Simulation summary

Task: estimate the DFT-HSE06 result for an In atom (bonded to 6 O at 2.13 to 2.31 Å; bonded to the added O; 0.7 Å into the amorphous InGaZn4O7 from the interface) at interstitial O (charge 0; 1.4 Å into the amorphous Al2O3 from the interface) in a stack of amorphous Al2O3 on amorphous InGaZn4O7 (remark: one small model of the interface; includes a wider rearrangement of the stack; atoms move off their sites).
Answer: ground-state In partial charge from intrinsic atomic orbitals 1.25 e

Task: estimate the DFT-HSE06 result for an In atom (bonded to 5 O at 2.05 to 2.36 Å; 3.3 Å from the defect's centre; 0.4 Å into the amorphous In3GaZn2O8 from the interface) at C on O's site with added H (charge +7; 0.6 Å into the amorphous In3GaZn2O8 from the interface) in a stack of a-Al2O3/a-In3GaZn2O8 stack (remark: one small model of the interface; includes a wider rearrangement of the stack; an unsure alignment; atoms move off their sites).
Answer: ground-state In partial charge from intrinsic atomic orbitals 1.32 e

Q: What does DFT-HSE06 give for an In atom (bonded to 5 O at 2.08 to 2.19 Å; 2.3 Å from the defect's centre; 1.3 Å into the amorphous In2O3 from the interface) at an O vacancy (charge +2; 2.6 Å into the amorphous In2O3 from the interface) in a stack of a-HfO2/a-In2O3 stack (remark: one small model of the interface; includes a wider rearrangement of the stack)?
A: The ground-state In partial charge from intrinsic atomic orbitals is 1.19 e.

Task: estimate the DFT-HSE06 result for an added In atom (bonded to 5 O at 2.01 to 2.13 Å; 5.1 Å into the amorphous Al2O3 from the interface) at In on Al's site (charge 0; 5.1 Å into the amorphous Al2O3 from the interface) in a stack of a-Al2O3/a-InGaZnO4 stack (remark: one small model of the interface).
Answer: ground-state In partial charge from intrinsic atomic orbitals 1.30 e